Task: estimate the r2SCAN+rVV10 result for SiH2I2 adsorbed on a full inhibitor layer of butanethiol (bound by BuSH → C4H9* + S* + ½ H2; 2.7 per nm²) on W(110) (clean surface) (surface cell area 1.48 nm²).
Answer: nearest-neighbor distance from the molecule's Si to inhibitor H 2.99 Å, z-position of the precursor Si relative to the top heavy atom of the undisturbed layer 0.4 Å and adsorbate net charge from Bader analysis 0.02 e